Computed values

BeAu on GaN(0001)
functional: r²SCAN
interface energy: 0.56 J/m²